First-principles data

formula & space group & case & method & result & observed \\
\hline
Nb3Te4 & P63/m & - & r2SCAN+rVV10 & density 7.20 g/cm³; energy above competing phases -33 meV/atom; cohesive energy 4.89 eV/atom; states at Fermi level 0.48 per eV per atom & - \\
GaSe & Pa-3 & - & vdW-DF-cx & density 5.47 g/cm³; energy above competing phases 192 meV/atom & GaSe (hexagonal): density = 5.03 g/cm³ (300 K) \\
Co$_{5}$Al$_{4}$Si & P4/mmm & - & r2SCAN & density 6.44 g/cm³; energy above competing phases 15 meV/atom; cohesive energy 4.78 eV/atom; states at Fermi level 0.31 per eV per atom & - \\
PtVSbS$_{6}$ & P-1 & - & r2SCAN+rVV10 & density 5.06 g/cm³; energy above competing phases 4 meV/atom; cohesive energy 4.18 eV/atom & - \\
Ti$_{4}$MoNi$_{3}$ & Cmcm & - & PBEsol & density 7.05 g/cm³; energy above competing phases 33 meV/atom; states at Fermi level 0.92 per eV per atom & - \\
CoNi$_{2}$P & I-4 & - & r2SCAN+rVV10 & density 8.08 g/cm³; energy above competing phases 36 meV/atom; cohesive energy 4.98 eV/atom; states at Fermi level 0.35 per eV per atom & - \\
Cr$_{4}$B & Cmcm & - & r2SCAN & density 6.63 g/cm³; energy above competing phases 41 meV/atom; cohesive energy 4.16 eV/atom; states at Fermi level 0.34 per eV per atom & Cr4B (D1f, orthorhombic, Fddd): density = 6.24 g/cm³ (calculated from the unit cell) \\
NiAlSb & P-3m1 & - & r2SCAN+rVV10 & density 6.31 g/cm³; energy above competing phases 31 meV/atom; cohesive energy 4.23 eV/atom; states at Fermi level 0.36 per eV per atom & - \\
trogtalite (CoSe$_{2}$) & - & - & r2SCAN+rVV10 & density 7.18 g/cm³; cohesive energy 3.82 eV/atom; states at Fermi level 0.279 per eV per atom & density = 7.12 g/cm³ (trogtalite, calculated from X-ray cell) \\
TiMo2Te4 & C2/m & - & r2SCAN+rVV10 & density 7.53 g/cm³; energy above competing phases 152 meV/atom; cohesive energy 4.20 eV/atom; states at Fermi level 0.07 per eV per atom & - \\
V$_{2}$Si$_{2}$O$_{7}$ & P-1 & - & r2SCAN+U & density 3.77 g/cm³; energy above competing phases 44 meV/atom & - \\
Ba$_{3}$ZnTiN$_{4}$ & P-1 & nonmagnetic calculation & r2SCAN & density 5.21 g/cm³; cohesive energy 4.47 eV/atom & - \\
Pt3InAs5 & P21/c & - & r2SCAN+rVV10 & density 10.59 g/cm³; energy above competing phases 93 meV/atom; cohesive energy 4.54 eV/atom; states at Fermi level 0.10 per eV per atom & - \\
Y$_{2}$TaPdS$_{6}$ & Pnma & - & r2SCAN+rVV10 & density 5.16 g/cm³; energy above competing phases 38 meV/atom; cohesive energy 5.63 eV/atom & - \\
Sc$_{2}$Ge$_{2}$Te$_{5}$ & C2/m & - & r2SCAN+rVV10 & density 5.57 g/cm³; energy above competing phases 50 meV/atom; cohesive energy 4.01 eV/atom & - \\
Al4Si3 & P-4m2 & - & r2SCAN & density 2.62 g/cm³; energy above competing phases 150 meV/atom; cohesive energy 3.90 eV/atom; states at Fermi level 0.31 per eV per atom & - \\
FeO & C2/m & - & r2SCAN & density 6.23 g/cm³; cohesive energy 5.02 eV/atom; states at Fermi level 0.191 per eV per atom & FeO (cubic, Fm-3m): density = 5700 kg/m³ (298 K), cohesive energy = 4.8079 eV per atom (0 K) \\
Lu$_{2}$Zn$_{2}$O$_{5}$ & C2/c & - & r2SCAN & density 7.80 g/cm³; energy above competing phases 131 meV/atom; cohesive energy 5.61 eV/atom & - \\
Mn10C2N3 & I41md & - & r2SCAN+rVV10 & density 6.26 g/cm³; cohesive energy 4.59 eV/atom; states at Fermi level 0.453 per eV per atom & - \\
Sc$_{2}$Fe$_{3}$Si & P6$_{3}$/mmc & - & PBEsol & density 5.84 g/cm³; energy above competing phases -34 meV/atom; states at Fermi level 0.51 per eV per atom & - \\
SrSc$_{2}$TiS$_{6}$ & C2/m & - & r2SCAN & density 2.87 g/cm³; energy above competing phases 13 meV/atom; cohesive energy 5.28 eV/atom & - \\
AgBi$_{2}$TaS$_{6}$ & P2$_{1}$ & - & r2SCAN+rVV10 & density 6.37 g/cm³; cohesive energy 4.10 eV/atom & - \\
Ga2HfO5 & Cmc21 & - & r2SCAN & density 6.92 g/cm³; energy above competing phases 103 meV/atom; cohesive energy 5.91 eV/atom & - \\
Bi$_{2}$Ni$_{2}$S$_{5}$ & P-3 & - & r2SCAN+rVV10 & density 5.94 g/cm³; energy above competing phases 108 meV/atom; cohesive energy 3.74 eV/atom & - \\
HgNb$_{2}$O$_{6}$ & Pbcn & - & r2SCAN & density 6.95 g/cm³; energy above competing phases 5 meV/atom; cohesive energy 5.72 eV/atom & - \\
ScTa$_{3}$Fe$_{7}$Ni & P3m1 & - & r2SCAN & density 10.52 g/cm³; energy above competing phases 49 meV/atom; cohesive energy 5.53 eV/atom; states at Fermi level 0.94 per eV per atom & - \\
HoGaAl & C2/m & nonmagnetic calculation & r2SCAN & density 7.21 g/cm³; states at Fermi level 0.478 per eV per atom & - \\
LaYGa2O6 & I-4 & - & r2SCAN+rVV10 & density 5.96 g/cm³; energy above competing phases 21 meV/atom; cohesive energy 6.22 eV/atom & - \\
MnAlZrO$_{5}$ & Pbam & - & r2SCAN+U & density 5.22 g/cm³; energy above competing phases 98 meV/atom & - \\
Ba$_{2}$Y$_{2}$S$_{5}$ & Cmcm & - & r2SCAN & density 4.07 g/cm³; energy above competing phases 67 meV/atom; cohesive energy 5.42 eV/atom & - \\
Mg$_{2}$Ti(CN$_{2}$)N$_{2}$ & R-3m & - & r2SCAN+rVV10 & density 3.38 g/cm³; energy above competing phases 152 meV/atom; cohesive energy 5.49 eV/atom & - \\
W4Fe2Ge & I4/mmm & - & r2SCAN & density 14.95 g/cm³; energy above competing phases 62 meV/atom; states at Fermi level 0.41 per eV per atom & - \\